Computed values

Compound & System & Method & Remark & Result \\
\hline
amorphous phase of In-Ga-Zn-O with 1:1:4 cation stoichiometry & O atom (bonded to 1 Ga and 3 Zn; to 1 Ga and 2 Zn without the defect; 3.07 Å from the defect) at an O vacancy (charge 0; the missing O was bonded to 1 In, 1 Ga and 1 Zn; nearest metals Ga at 1.4 Å, Zn at 1.5 Å, In at 2.8 Å, Ga at 3.3 Å and Zn at 3.5 Å) & LAK on r2SCAN geometries & such values missed their lab check; a learned potential made the glass & ¹⁷O quadrupolar coupling constant C_Q 1.96 MHz \\
amorphous form of InGaZnO$_{4}$ & O atom (bonded to 1 In and 2 Ga; 3.75 Å from the defect) at an O vacancy holding one H (charge -1; as H on metal; the missing O was bonded to 3 In and 1 Ga; nearest metals In at 1.6 Å, In at 1.8 Å, In at 2.2 Å, Zn at 3.5 Å and Ga at 3.6 Å) & HSE06 on r2SCAN geometries & such values missed their lab check; a learned potential made the glass; metals trap two of the electrons, and in HSE06 such forms are almost never as stable as charge +1 & ¹⁷O quadrupolar coupling constant C_Q 5.68 MHz \\
amorphous phase of In-Ga-Zn-O with 10:1:1 cation stoichiometry & O atom (bonded to 3 In; 2.75 Å from the defect) at interstitial H (charge -1; as H on metal; nearest metals In at 1.8 Å, In at 2.7 Å, In at 2.7 Å, In at 3.1 Å and In at 3.1 Å) & LAK on r2SCAN geometries & such values missed their lab check; a learned potential made the glass; usually not the lowest form at this charge & ¹⁷O quadrupolar coupling constant C_Q 3.67 MHz \\
amorphous phase of In-Ga-Zn-O with 1:3:2 cation stoichiometry & O atom (bonded to 2 Ga and 1 Zn at 1.85 to 2.01 Å), defect-free, quenched sample 5 & HSE06 on r2SCAN geometries & such values missed their lab check; a learned potential made the glass & ¹⁷O quadrupolar coupling constant C_Q 4.12 MHz \\
amorphous Ga-Zn oxide (Ga:Zn = 1:1) & O atom (bonded to 2 Ga and 1 Zn; 2.24 Å from the defect) at an O vacancy holding one H (charge -1; as H on metal; the missing O was bonded to 2 Ga and 2 Zn; nearest metals Zn at 1.9 Å, Ga at 2.1 Å, Ga at 2.1 Å, Zn at 2.2 Å and Zn at 3.2 Å) & DFT-r2SCAN & such values missed their lab check; a learned potential made the glass; metals trap two of the electrons, and in HSE06 such forms are almost never as stable as charge +1 & ¹⁷O quadrupolar coupling constant C_Q 5.53 MHz; asymmetry η$_{Q}$ of the quadrupole coupling tensor 0.69 \\
amorphous InGaO_x (In/Ga = 1/1) & O atom (bonded to 1 In and 2 Ga; 3.77 Å from the defect) at interstitial H (charge +1; as a hydroxyl; nearest metals Ga at 2.4 Å, In at 2.6 Å, In at 2.6 Å, In at 2.9 Å and In at 3.2 Å) & LAK on r2SCAN geometries & such values missed their lab check; a learned potential made the glass; the sign means little, as η is near 1 & ¹⁷O quadrupolar coupling constant C_Q 3.31 MHz \\
amorphous phase of In-Ga-Zn-O with 2:1:2 cation stoichiometry & O atom (bonded to 2 In and 1 Zn; 3.84 Å from the defect) at an O vacancy holding one H (charge -1; as H on metal; the missing O was bonded to 2 In and 2 Zn; nearest metals In at 2.2 Å, In at 2.2 Å, Zn at 2.5 Å, Zn at 2.9 Å and Zn at 3.0 Å) & DFT-r2SCAN & such values missed their lab check; a learned potential made the glass; it may ionize in a larger cell; metals trap two of the electrons, and in HSE06 such forms are almost never as stable as charge +1; includes a lasting rearrangement of the glass & ¹⁷O quadrupolar coupling constant C_Q 3.47 MHz; asymmetry η$_{Q}$ of the quadrupole coupling tensor 0.85 \\
amorphous phase of In-Ga-Zn-O with 3:2:1 cation stoichiometry & O atom (bonded to 2 In and 1 Ga; 2.78 Å from the defect) at an O vacancy holding two H (charge +2; as one H on metal and a hydroxyl; the missing O was bonded to 2 In, 1 Ga and 1 Zn; nearest metals Ga at 1.9 Å, Zn at 2.4 Å, In at 2.7 Å, In at 3.0 Å and In at 3.7 Å) & HSE06 on r2SCAN geometries & such values missed their lab check; a learned potential made the glass & ¹⁷O quadrupolar coupling constant C_Q 5.19 MHz \\
amorphous Ga-Zn oxide (Ga:Zn = 2:1) & O atom (bonded to 3 Ga at 1.81 to 1.97 Å), defect-free, quenched sample 2 & HSE06 on r2SCAN geometries & such values missed their lab check; a learned potential made the glass & ¹⁷O quadrupolar coupling constant C_Q 4.81 MHz \\
amorphous phase of In-Ga-Zn-O with 3:1:1 cation stoichiometry & O atom (bonded to 2 In and 2 Zn; 2.65 Å from the defect) at an O vacancy (charge 0; the missing O was bonded to 2 In and 1 Zn; nearest metals In at 1.7 Å, Zn at 1.8 Å, In at 1.9 Å, In at 3.3 Å and Zn at 3.3 Å) & HSE06 on r2SCAN geometries & such values missed their lab check; a learned potential made the glass; it may ionize in a larger cell; includes a lasting rearrangement of the glass & ¹⁷O quadrupolar coupling constant C_Q -2.99 MHz \\
amorphous phase of In-Ga-Zn-O with 1:3:6 cation stoichiometry & O atom (bonded to 2 Ga and 2 Zn; 3.27 Å from the defect) at an O vacancy holding one H (charge +1; as H on metal; the missing O was bonded to 1 Ga and 2 Zn; nearest metals Ga at 1.8 Å, Zn at 1.9 Å, Zn at 2.3 Å, Zn at 2.6 Å and Ga at 3.3 Å) & LAK on r2SCAN geometries & such values missed their lab check; a learned potential made the glass & ¹⁷O quadrupolar coupling constant C_Q 2.89 MHz \\
amorphous phase of In-Ga-Zn-O with 1:2:1 cation stoichiometry & O atom (bonded to 2 Ga and 2 Zn at 1.88 to 2.03 Å), defect-free, quenched sample 1 & LAK on r2SCAN geometries & such values missed their lab check; a learned potential made the glass; the sign means little, as η is near 1 & ¹⁷O quadrupolar coupling constant C_Q 1.86 MHz \\
amorphous phase of In-Ga-Zn-O with 2:2:1 cation stoichiometry & O atom (bonded to 2 In, 1 Ga and 1 Zn at 1.92 to 2.19 Å), defect-free, quenched sample 5 & HSE06 on r2SCAN geometries & such values missed their lab check; a learned potential made the glass; the sign means little, as η is near 1 & ¹⁷O quadrupolar coupling constant C_Q 1.97 MHz \\
amorphous In-Ga-Zn oxide (In:Ga:Zn = 1:4:1) & O atom (bonded to 1 In and 2 Ga; 2.63 Å from the defect) at an O vacancy holding one H (charge -1; as H on metal; the missing O was bonded to 1 In and 2 Ga; nearest metals Ga at 1.7 Å, In at 1.8 Å, Ga at 2.3 Å, Ga at 3.2 Å and Ga at 3.3 Å) & DFT-r2SCAN & such values missed their lab check; a learned potential made the glass; metals trap two of the electrons, and in HSE06 such forms are almost never as stable as charge +1 & ¹⁷O quadrupolar coupling constant C_Q 4.43 MHz; asymmetry η$_{Q}$ of the quadrupole coupling tensor 0.81 \\
amorphous phase of In-Ga-Zn-O with 4:2:3 cation stoichiometry & O atom (bonded to 2 In, 1 Ga and 1 Zn at 1.88 to 2.37 Å), defect-free, quenched sample 3 & r2SCAN with semicore states & such values missed their lab check; a learned potential made the glass & ¹⁷O quadrupolar coupling constant C_Q -2.09 MHz \\
amorphous phase of In-Ga-Zn-O with 5:1:6 cation stoichiometry & O atom (bonded to 4 Zn at 1.89 to 2.14 Å), defect-free, quenched sample 1 & LAK on r2SCAN geometries & such values missed their lab check; a learned potential made the glass & ¹⁷O quadrupolar coupling constant C_Q -2.71 MHz \\
amorphous Ga-Zn oxide (Ga:Zn = 1:2) & O atom (bonded to 4 Zn; 3.12 Å from the defect) at interstitial H (charge -1; as H on metal; nearest metals Zn at 1.7 Å, Zn at 1.7 Å, Zn at 2.6 Å, Ga at 2.6 Å and Zn at 3.4 Å) & LAK on r2SCAN geometries & such values missed their lab check; a learned potential made the glass; usually not the lowest form at this charge & ¹⁷O quadrupolar coupling constant C_Q -1.77 MHz \\
amorphous phase of In-Ga-Zn-O with 4:1:1 cation stoichiometry & O atom (bonded to 2 In, 1 Ga and 1 Zn; 3.26 Å from the defect) at interstitial H (charge +1; as a hydroxyl; nearest metals In at 2.7 Å, Ga at 2.7 Å, In at 2.7 Å, In at 2.8 Å and In at 2.9 Å) & LAK on r2SCAN geometries & such values missed their lab check; a learned potential made the glass & ¹⁷O quadrupolar coupling constant C_Q 1.71 MHz \\
amorphous GaZnO_x (Ga/Zn = 1/5) & O atom (bonded to 4 Zn; 3.84 Å from the defect) at an O vacancy (charge +2; the missing O was bonded to 4 Zn; nearest metals Zn at 2.3 Å, Zn at 2.7 Å, Zn at 2.8 Å, Zn at 3.4 Å and Zn at 3.7 Å) & DFT-r2SCAN & such values missed their lab check; a learned potential made the glass & ¹⁷O quadrupolar coupling constant C_Q -3.01 MHz; asymmetry η$_{Q}$ of the quadrupole coupling tensor 0.37 \\
amorphous phase of In-Ga-Zn-O with 5:1:3 cation stoichiometry & O atom (bonded to 3 In and 1 Zn; 2.80 Å from the defect) at interstitial H (charge +1; as a hydroxyl; nearest metals In at 2.5 Å, In at 2.6 Å, In at 2.7 Å, In at 2.7 Å and In at 3.0 Å) & LAK on r2SCAN geometries & such values missed their lab check; a learned potential made the glass & ¹⁷O quadrupolar coupling constant C_Q 3.56 MHz \\
amorphous InZnO_x (In/Zn = 1/1) & O atom (bonded to 3 In and 1 Zn; 3.09 Å from the defect) at an O vacancy holding one H (charge +1; as H on metal; the missing O was bonded to 3 In and 1 Zn; nearest metals Zn at 2.0 Å, In at 2.2 Å, In at 2.2 Å, In at 2.7 Å and Zn at 3.3 Å) & HSE06 on r2SCAN geometries & such values missed their lab check; a learned potential made the glass & ¹⁷O quadrupolar coupling constant C_Q 3.76 MHz \\
amorphous In2O3 & O atom (bonded to 4 In at 2.11 to 2.23 Å), defect-free, quenched sample 2 & LAK on r2SCAN geometries & such values missed their lab check; a learned potential made the glass & ¹⁷O quadrupolar coupling constant C_Q -2.20 MHz \\
amorphous InZnO_x (In/Zn = 1/3) & O atom (bonded to 4 Zn; 3.57 Å from the defect) at interstitial H (charge -1; as a hydroxyl; nearest metals Zn at 2.2 Å, Zn at 2.3 Å, Zn at 2.4 Å, Zn at 2.6 Å and In at 2.8 Å) & HSE06 on r2SCAN geometries & such values missed their lab check; a learned potential made the glass; it may ionize in a larger cell; metals trap two of the electrons, and in HSE06 such forms are almost never as stable as charge +1 & ¹⁷O quadrupolar coupling constant C_Q 2.43 MHz \\
amorphous InGaO_x (In/Ga = 1/5) & O atom (bonded to 2 In and 1 Ga; 3.04 Å from the defect) at interstitial H (charge -1; as H on metal; nearest metals Ga at 1.6 Å, Ga at 2.0 Å, Ga at 2.4 Å, In at 3.1 Å and Ga at 3.2 Å) & HSE06 on r2SCAN geometries & such values missed their lab check; a learned potential made the glass; usually not the lowest form at this charge & ¹⁷O quadrupolar coupling constant C_Q 5.43 MHz \\